First-principles data

1. non-crystalline As2Se3, reaction Se-Se + H2 → Se-H + H-Se of one molecule with one Se-Se bond, at one 2.36 Å bond picked as typical, with the attacked Se bonded to 1 Se and 1 As, and the leaving Se to 1 Se and 1 As at an angle of 108° to the bond: transition-state theory on r²SCAN+rVV10 (remark: not checked against measurements; a learned potential made the glass; other bonds change too; no tunnelling or back reaction) log₁₀(k_0/s⁻¹) at 900 °C, with the zero-point term absorbed into the prefactor k_0 12.0
2. non-crystalline Zn2SiO4, reaction Zn-O + NH3 → Zn-NH2 + H-O of one molecule with one Zn-O bond, at one 3.35 Å bond picked for a low transition state, with the attacked Zn bonded to 3 O, and the leaving O to 1 Si and 2 Zn at angles of 65°, 113° and 139° to the bond: transition-state theory on r²SCAN+rVV10 (remark: not checked against measurements; a learned potential made the glass; other bonds change too; the attacked bond doesn't fully break; no tunnelling or back reaction) log₁₀(k_0/s⁻¹) at 25 °C, with the zero-point term absorbed into the prefactor k_0 14.4, log₁₀(k_0/s⁻¹) at 400 °C, with the zero-point term absorbed into the prefactor k_0 13.5, log₁₀(k_0/s⁻¹) at 900 °C, with the zero-point term absorbed into the prefactor k_0 13.2
3. non-crystalline WO3, reaction W-O + NH3 → W-NH2 + H-O of one molecule with one W-O bond, at one 1.7 Å bond picked as typical, with the attacked W bonded to 5 O, and the leaving O to 1 W: transition-state theory on r²SCAN+rVV10 (remark: not checked against measurements; a learned potential made the glass; its cells are open ones, with large voids; the attacked bond doesn't fully break; no tunnelling or back reaction) log₁₀(k_0/s⁻¹) at 25 °C, with the zero-point term absorbed into the prefactor k_0 16.2, log₁₀(k_0/s⁻¹) at 400 °C, with the zero-point term absorbed into the prefactor k_0 14.7, log₁₀(k_0/s⁻¹) at 900 °C, with the zero-point term absorbed into the prefactor k_0 14.3
4. Si28B6P4O75 glass (a borophosphosilicate with Si, B and P in the atomic proportions 14:3:2), reaction Si-O + HBr → Si-Br + H-O of one molecule with one Si-O bond, at one 1.63 Å bond picked as typical, with the attacked Si bonded to 4 O, and the leaving O to 2 Si at an angle of 141° to the bond: transition-state theory on r²SCAN+rVV10 (remark: not checked against measurements; the glass is a bond-switching model; no tunnelling or back reaction) log₁₀(k_0/s⁻¹) at 900 °C, with the zero-point term absorbed into the prefactor k_0 11.9
5. borosilicate glass with four B to 15 Si (modelled as Si30B8O72), reaction B-O + HCl → B-Cl + H-O of one molecule with one B-O bond, at one 1.36 Å bond picked for a low transition state, with the attacked B bonded to 3 O, and the leaving O to 1 B and 1 Si at an angle of 138° to the bond: transition-state theory on r²SCAN+rVV10 (remark: not checked against measurements; the glass is a bond-switching model; the attacked bond doesn't fully break; no tunnelling or back reaction) log₁₀(k_0/s⁻¹) at 900 °C, with the zero-point term absorbed into the prefactor k_0 11.6
6. non-crystalline GeS2, reaction S-S + H2O → S-OH + H-S of one molecule with one S-S bond, at one 2.06 Å bond picked for a low transition state, with the attacked S bonded to 1 S and 1 Ge, and the leaving S to 1 S and 1 Ge at an angle of 100° to the bond: transition-state theory on r²SCAN+rVV10 (remark: not checked against measurements; a learned potential made the glass; other bonds change too; the highest of 2 saddles; rough, as the saddle's unstable mode wasn't resolved; no tunnelling or back reaction) log₁₀(k_0/s⁻¹) at 25 °C, with the zero-point term absorbed into the prefactor k_0 11.5, log10 rate coefficient (s⁻¹, molecule already at the bond, 400 °C) -5.0, log10 per-bond rate (s⁻¹, equilibrated with 1 bar of gas, 400 °C) -7.9, log₁₀(k_0/s⁻¹) at 400 °C, with the zero-point term absorbed into the prefactor k_0 10.9, log10 rate coefficient (s⁻¹, molecule already at the bond, 900 °C) 1.5, log10 per-bond rate (s⁻¹, equilibrated with 1 bar of gas, 900 °C) -2.4
7. hydrogenated amorphous silicon-carbon alloy (a-SiC:H) with 42 at.% H (model composition Si40C44H60), reaction Si-H + HBr → Si-Br + H2 of one molecule with one Si-H bond, at one 1.49 Å bond picked for a low transition state, with the attacked Si bonded to 1 H and 3 C, and the leaving H to 1 Si: transition-state theory on r²SCAN+rVV10 (remark: not checked against measurements; the glass is a bond-switching model; no tunnelling or back reaction) log₁₀(k_0/s⁻¹) at 25 °C, with the zero-point term absorbed into the prefactor k_0 13.0, log10 rate coefficient (s⁻¹, molecule already at the bond, 400 °C) 8.4, log10 per-bond rate (s⁻¹, equilibrated with 1 bar of gas, 400 °C) 0.9, log₁₀(k_0/s⁻¹) at 400 °C, with the zero-point term absorbed into the prefactor k_0 13.1, log10 rate coefficient (s⁻¹, molecule already at the bond, 900 °C) 10.5, log10 per-bond rate (s⁻¹, equilibrated with 1 bar of gas, 900 °C) 3.2
8. non-crystalline GeSe, reaction Ge-Se + H2 → Ge-H + H-Se of one molecule with one Ge-Se bond, at one 2.53 Å bond picked for a low transition state, with the attacked Ge bonded to 2 Se and 1 Ge, and the leaving Se to 2 Ge at an angle of 99° to the bond: transition-state theory on r²SCAN+rVV10 (remark: not checked against measurements; a learned potential made the glass; the highest of 2 saddles; a higher saddle may lie on the way; no tunnelling or back reaction) log₁₀(k_0/s⁻¹) at 900 °C, with the zero-point term absorbed into the prefactor k_0 11.5
9. amorphous ZnSnO3, reaction Zn-O + H2 → Zn-H + H-O of one molecule with one Zn-O bond, at one 2.07 Å bond picked as typical, with the attacked Zn bonded to 4 O, and the leaving O to 3 Zn and 1 Sn at angles of 80°, 109° and 125° to the bond: transition-state theory on r²SCAN+rVV10 (remark: not checked against measurements; a learned potential made the glass; other bonds change too; reducing the cations instead may be far more favourable; includes the molecule's move from another atom, where it may react more easily; a higher saddle may lie on the way; no tunnelling or back reaction) log₁₀(k_0/s⁻¹) at 25 °C, with the zero-point term absorbed into the prefactor k_0 13.7, log₁₀(k_0/s⁻¹) at 400 °C, with the zero-point term absorbed into the prefactor k_0 13.4, log₁₀(k_0/s⁻¹) at 900 °C, with the zero-point term absorbed into the prefactor k_0 13.2
10. amorphous silicon oxycarbide with 9% C and no H (modelled as Si42C10O64), reaction Si-O + HBr → Si-Br + H-O of one molecule with one Si-O bond, at one 1.65 Å bond picked for a low transition state, with the attacked Si bonded to 3 O and 1 C, and the leaving O to 2 Si at an angle of 92° to the bond: transition-state theory on r²SCAN+rVV10 (remark: not checked against measurements; the glass is a bond-switching model; the highest of 2 saddles; no tunnelling or back reaction) log₁₀(k_0/s⁻¹) at 25 °C, with the zero-point term absorbed into the prefactor k_0 12.7, log10 rate coefficient (s⁻¹, molecule already at the bond, 400 °C) 8.6, log10 per-bond rate (s⁻¹, equilibrated with 1 bar of gas, 400 °C) 5.2, log₁₀(k_0/s⁻¹) at 400 °C, with the zero-point term absorbed into the prefactor k_0 12.5, log10 rate coefficient (s⁻¹, molecule already at the bond, 900 °C) 10.3, log10 per-bond rate (s⁻¹, equilibrated with 1 bar of gas, 900 °C) 5.4
11. bond-switching model of amorphous SiO2 at normal density, reaction Si-O + H2 → Si-H + H-O of one molecule with one Si-O bond, at one 1.62 Å bond picked as typical, with the attacked Si bonded to 4 O, and the leaving O to 2 Si at an angle of 127° to the bond: transition-state theory on r²SCAN+rVV10 (remark: not checked against measurements; the glass is a bond-switching model; no tunnelling or back reaction) log₁₀(k_0/s⁻¹) at 900 °C, with the zero-point term absorbed into the prefactor k_0 10.4
12. amorphous Al3O3N, reaction Al-O + HBr → Al-Br + H-O of one molecule with one Al-O bond, at one 1.76 Å bond picked as typical, with the attacked Al bonded to 2 O and 2 N, and the leaving O to 3 Al at angles of 93° and 137° to the bond: transition-state theory on r²SCAN+rVV10 (remark: not checked against measurements; a learned potential made the glass; other bonds change too; the attacked bond doesn't fully break; no tunnelling or back reaction) log₁₀(k_0/s⁻¹) at 25 °C, with the zero-point term absorbed into the prefactor k_0 13.9, log₁₀(k_0/s⁻¹) at 400 °C, with the zero-point term absorbed into the prefactor k_0 13.5, log₁₀(k_0/s⁻¹) at 900 °C, with the zero-point term absorbed into the prefactor k_0 13.4
13. carbon-doped oxide (SiCOH) with one CH3 for every three Si (amorphous Si30C10O55H30 model), reaction Si-O + H2S → Si-SH + H-O of one molecule with one Si-O bond, at one 1.63 Å bond picked for a low transition state, with the attacked Si bonded to 4 O, and the leaving O to 2 Si at an angle of 126° to the bond: transition-state theory on r²SCAN+rVV10 (remark: not checked against measurements; the glass is a bond-switching model; no tunnelling or back reaction) log₁₀(k_0/s⁻¹) at 900 °C, with the zero-point term absorbed into the prefactor k_0 11.0
14. amorphous TiSi2O6, reaction Si-O + NH3 → Si-NH2 + H-O of one molecule with one Si-O bond, at one 1.63 Å bond picked as typical, with the attacked Si bonded to 4 O, and the leaving O to 2 Si at an angle of 126° to the bond: transition-state theory on r²SCAN+rVV10 (remark: not checked against measurements; a learned potential made the glass; other bonds change too; includes the molecule's move from another atom, where it may react more easily; no tunnelling or back reaction) log₁₀(k_0/s⁻¹) at 25 °C, with the zero-point term absorbed into the prefactor k_0 14.4, log₁₀(k_0/s⁻¹) at 400 °C, with the zero-point term absorbed into the prefactor k_0 13.3, log₁₀(k_0/s⁻¹) at 900 °C, with the zero-point term absorbed into the prefactor k_0 12.9
15. non-crystalline GeSe2, reaction Ge-Se + H2O → Ge-OH + H-Se of one molecule with one Ge-Se bond, at one 2.4 Å bond picked as typical, with the attacked Ge bonded to 4 Se, and the leaving Se to 2 Ge at an angle of 101° to the bond: transition-state theory on r²SCAN+rVV10 (remark: not checked against measurements; a learned potential made the glass; the highest of 2 saddles; no tunnelling or back reaction) log₁₀(k_0/s⁻¹) at 900 °C, with the zero-point term absorbed into the prefactor k_0 10.8